Simulation summary

compound & system & theory & remark & result \\
\hline
reorganized amorphous HfO$_2$ surface with fluorine after HF adsorption to a coverage of 6.7 nm⁻² & 1.20 nm² slab cell & r2SCAN+rVV10 & a rebuilt layer, which a real surface needn't reach; one patch of a glass that a learned potential made & mean Bader charge before the modification (surface Hf bonded to 1 F of the added atoms) 2.71 e; mean Bader charge after the modification (surface Hf bonded to 1 F of the added atoms) 2.75 e; mean length of the intact back bonds to F, O before the modification (surface Hf bonded to 1 F of the added atoms) 2.131 Å; mean length of the intact back bonds to F, O after the modification (surface Hf bonded to 1 F of the added atoms) 2.113 Å \\
HF/SiO$_2$(0001) (α-quartz, 7.0 molecules nm⁻² adsorbed on the clean siloxane-bridged surface) & 1.44 nm² slab cell & r2SCAN+rVV10 & a rebuilt layer, which a real surface needn't reach & mean Bader charge before the modification (surface O bonded to 1 H of the added atoms) -1.67 e; mean Bader charge after the modification (surface O bonded to 1 H of the added atoms) -1.48 e; mean length of the intact back bonds to Si before the modification (surface O bonded to 1 H of the added atoms) 1.607 Å; mean length of the intact back bonds to Si after the modification (surface O bonded to 1 H of the added atoms) 1.603 Å \\